Computed values

At the MACE-MPA-0 (machine-learned potential) level, Al2Ni(11-20) surface (P-3m1) (7.0 Å thick) shows a surface formation energy of 1.28 J m⁻².